First-principles data

In2O3 [R3m] | PBE+D3 | relative energy vs. the R-3c polymorph 71.24 meV/atom